Computed values

LDA gives TiMo3 (Cmcm) a density of states within about 0.2 eV of the Fermi level of 0.726 states/eV per atom.